formula & space group & system & theory & remark & result \\
\hline
non-crystalline In-Ga oxide of metal composition In:Ga = 3:1 & - & In atom (bonded to 5 O; 3.63 Å from the defect) at interstitial H (charge +1; as a hydroxyl; nearest metals In at 2.6 Å, Ga at 2.6 Å, Ga at 2.7 Å, In at 2.9 Å and In at 2.9 Å) & HSE06 on r2SCAN geometries & such values missed their lab check, which had only other elements; a learned potential made the glass; the sign means little, as η is near 1 & C_Q(¹¹⁵In) -277 MHz \\
bare Si0.5Ge0.5(100), with buckled dimers (p(2×2)) & - & surface Si atom (bonded to Si and 2 Ge, and to Cl of the adsorbate; 0.6 Å below the adsorbate-free surface's top heavy atom) beside intact adsorbed AlCl3, coverage 0.82 per nm² & HSE06 ΔSCF on r2SCAN+rVV10 geometries & its lab check passed, but had no case like this; one random arrangement of the alloy & Si 2p3/2 binding energy (referenced to the vacuum level of the adsorbate-free surface, calibrated to one measured line) 104.97 eV; Si 2p3/2 BE shift from the substrate signal 0.75 eV \\
α-cristobalite SiO$_{2}$(101) with a single-silanol density of 4.9 nm⁻² & - & band of the Si-O stretch of OH bonded to Si (the lower in wavenumber of 2 such; one mode per cell) at the reacting site after the step Zn-O-H* + HfCl4 → Zn-O-HfCl3* + HCl (earlier: ZnMe2 binds at O-H and loses Me as CH4, then H2O replaces the grafted group's Me with OH, releasing CH4), supercell cross-section 1.6 nm² & r2SCAN+rVV10 & such values missed their lab check in r2SCAN+rVV10; the product may have lower forms & harmonic frequency ω 875 cm^-1; harmonic freq. (deuterated, H → D) 874 cm^-1 \\
Al$_{3}$Sc (scandium trialuminide) & Pm$\bar{3}$m & randomly placed Mo atoms on Sc sites, mean over directions with stationary atoms, defect-to-lattice-site ratio 2.9:100, or 12% of the scandium positions & LDA + Kubo-Greenwood on PBEsol geometries & - & residual resistivity ρ$_{0}$ 37.9 micro-ohm cm; concentration-normalised residual resistivity of the defects 13 μΩ cm per % of sites \\
free-standing (010) slab of polar orthorhombic (Pca21) Hf$_{0.5}$Zr$_{0.5}$O$_{2}$ with 6 cation layers & - & c-axis polarization, alternating hafnium and zirconium planes, HCl uptake of 1 per 27 Å² per side & r2SCAN on r2SCAN+rVV10 geometries & not checked against measurements; the bare film is only metastable & total-energy change on adsorption per HCl added to the pristine slab (negative if stabilizing) -2.026 eV \\
H-covered 3C-SiC(001) 2×1 surface & - & reaction SiH2Cl2(g) + H* → SiH2Cl* + HCl(g) (exchange with a surface group; the two bonds swap partners) at a surface Si atom, periodic surface cell, 1.52 nm² & rev-vdW-DF2//r2SCAN+rVV10 & not checked against measurements & ΔE$_{ads}$ before reaction (negative if bound) -0.29 eV; E(separated products) − E(separated reactants) 0.76 eV; energy of reaction from isolated reactants to adsorbed products, before any product desorbs 0.69 eV; energy required to desorb the gaseous product 0.07 eV \\
Si4O5N2 on Si(001) & - & Si atom (bonded to 1 F at 1.58 Å, 2 O at 1.64 to 1.66 Å and 1 N at 1.76 Å; bonded to the added F; 2.4 Å into the amorphous Si4O5N2 from the interface) at an O vacancy with added F (charge -1; 2.1 Å into the amorphous Si4O5N2 from the interface) in a stack & r2SCAN ΔSCF on HSE06 geometries & atoms' shifts narrowly missed their lab check; one small model of the interface; the frozen core made Si's shifts 12% too large in test molecules; includes this model's interface dipole & binding-energy shift of the Si 2p photoemission line from its mean position in the defect-free Si interior 3.93 eV \\
Ta(CH$_{3}$)$_{2}$(NH)Cl* → Ta(CH$_{3}$)(NH)Cl* + CH$_{3}$* on TaN(10$\bar{1}$1) (ε phase, N-term.) & - & - & r2SCAN+rVV10//rev-vdW-DF2 & the same calculation in rev-vdW-DF2 missed its lab check & barrier height from the adsorbed reactant to the transition state 0.71 eV \\